DFT results

With TASK, we obtain for H interstitial near the interface between Al2O3 and In-terminated InP(001) (0.7 Å into the amorphous Al2O3 from interface 2, the lower cation-terminated (001) face of InP against Al2O3, bonded to 1 O at charge +1, bonded to 1 In at charge -1) (remark: one site in one model; one charge is only metastable; includes a wider rearrangement of the stack; the H stays a proton, with its electrons on the stack's own atoms; its depth differs with its charge; the same calculation in HSE06 missed its lab check) a transition level above valence band of InP (+1/0) of 2.07 eV.